With r2SCAN + Boltzmann transport with a constant relaxation time, we obtain for tetragonal Sr$_{2}$Nb$_{5}$O$_{9}$ (space group P4/mmm) (r2SCAN structure) (remark: this method missed its lab check on Hall coefficients for a constant mean free path; so anisotropic that a polycrystal's value can lie far from the mean) an ordinary weak-field Hall coefficient at 295 K (negative if electron-like) (field along a) of -6.61 ×10⁻¹⁰ m³/C, an ordinary weak-field Hall coefficient at 295 K (negative if electron-like) (field along c) of -3.01 ×10⁻¹⁰ m³/C and an ordinary weak-field Hall coefficient at 295 K (negative if electron-like) (averaged over directions) of -5.41 ×10⁻¹⁰ m³/C. Calculations on rhombohedral LaIr$_{3}$ (space group R$\bar{3}$m) (r2SCAN structure) with r2SCAN + spin-orbit coupling + Boltzmann transport with a constant relaxation time (remark: the same calculation in r2SCAN missed its lab check on Hall coefficients for a constant mean free path) yield an ordinary weak-field Hall coefficient at 295 K (negative if electron-like) (field along a) of 5.46 ×10⁻¹⁰ m³/C, an ordinary weak-field Hall coefficient at 295 K (negative if electron-like) (field along c) of 1.98 ×10⁻¹⁰ m³/C and an ordinary weak-field Hall coefficient at 295 K (negative if electron-like) (averaged over directions) of 4.30 ×10⁻¹⁰ m³/C. Calculations on rock-salt ScSe (space group Fm-3m) (r2SCAN structure) with r2SCAN + spin-orbit coupling + Boltzmann transport with a constant mean free path (remark: the same calculation in r2SCAN missed its lab check; the lattice has imaginary phonons at 295 K in one or more functionals) yield an ordinary weak-field Hall coefficient at 295 K (negative if electron-like) of -1.99 ×10⁻¹⁰ m³/C. Calculations on monoclinic Nb$_{6}$C$_{5}$ (r2SCAN structure, axes c < a < b) with r2SCAN + Boltzmann transport with a constant relaxation time (remark: this method missed its lab check on Hall coefficients for a constant mean free path) yield an ordinary weak-field Hall coefficient at 295 K (negative if electron-like) (averaged over directions) of -1.77 ×10⁻¹⁰ m³/C.